Computed values

r2SCAN meta-GGA predicts that CsGaSe2 in C2/c has a minimum directional electron effective mass of 0.46 mₑ, an electron effective mass in the heaviest direction of 7.57 mₑ, an energy of the next band above the CBM at the same k-point, relative to the CBM of 0.90 eV, a minimum interband spacing to the next-higher band over near-edge electron states of 0.44 eV, an energy of the lowest opposite-spin conduction state above the conduction band minimum of 0.00 eV and a smallest principal effective mass of holes of 1.42 mₑ.